Simulation summary

Calculations on zinc oxide (ZnO) (F4̄3m) (+1.2% axial strain in the [110] direction) with DFT-PBEsol yield a Poisson's ratio (Hill average) of 0.376, a longitudinal speed of sound in a polycrystal of 5.869 km/s, a transverse speed of sound in a polycrystal of 2.614 km/s and an elastic Debye temperature of 385.6 K. Experiment gives unstrained ZnO (P63mc) a longitudinal speed of sound of 6.4 km/s (300 K). Experiment gives unstrained ZnO (hexagonal, P63mc) a Poisson's ratio of 0.358 (293 K, polycrystal average from single-crystal data). Experiment gives unstrained ZnO (wurtzite, P63mc) a Debye temperature of 416 K (extrapolated to 0 K). Experiment gives unstrained ZnO (zincite, P63mc) a transverse speed of sound of 2.803 km/s (polycrystal, 298 K, 99% dense, ultrasonic interferometry).
With DFT-PBEsol, we obtain for TiTaAl₂ (P4/mmm) a density of states within about 0.2 eV of the Fermi level of 0.675 states/eV per atom, a shear modulus (Hill average) of 70.49 GPa, a Young's modulus (Hill average) of 181.5 GPa, an elastic constant C11 of 288.0 GPa, an elastic constant C12 of 52.53 GPa and an elastic constant C13 of 98.19 GPa.
Calculations on luzonite-type InGa3P4 (P-43m) with DFT-PBEsol yield a bulk modulus of 79 GPa.
With DFT (LDA), we obtain for Sc₄SN₃ (Pm3̄m) an energy of formation of -2.31 eV/atom.
Calculations on Ru₃Ir (Pm3̄m) with DFT (LDA) yield a density of states within about 0.4 eV of the Fermi level of 0.961 states/eV per atom.
With PET-OMAD-S (machine-learned potential), we obtain for LiBSiO4 (I-4) (+0.8% biaxial strain in the (001) plane) a mean lattice thermal conductivity at 300 K of 18.71 W/(m K), a lattice thermal conductivity across the c axis at 300 K of 19.79 W/(m K), a lattice thermal conductivity along the c axis at 300 K of 16.56 W/(m K) and a mean lattice thermal conductivity at 300 K with a single isotope of each element of 19.05 W/(m K).
Calculations on HfTiC2 (P4/nmm) with MACE-MPA-0 (machine-learned potential) yield a shear modulus (Hill average) of 189.8 GPa, a Young's modulus (Hill average) of 452.6 GPa, an elastic constant C11 of 496.4 GPa, an elastic constant C12 of 132.8 GPa, an elastic constant C13 of 100.5 GPa and an elastic constant C33 of 545.0 GPa.
Calculations on calcium chloride (CaCl₂) (Fm3̄m) with DFT-PBEsol yield a density of 2.538 g/cm³, a mean distance to the nearest neighbour of 2.868 Å, a lattice constant a of 6.623 Å and a mean distance from the Ca site to its 8 nearest neighbours of 2.868 Å. In the lab, CaCl2 (hydrophilite, Pnnm) shows a density of 2.152 g/cm³ (given as specific gravity).